Simulation summary

| Compound | Space group | Theory | Cs–neighbour distance averaged over the 6 closest atoms [Å] | K–neighbour distance averaged over the 6 closest atoms [Å] |
|---|---|---|---|---|
| monoclinic Cs2KInF4 | No. 8 | r2SCAN | 2.987 | 2.966 |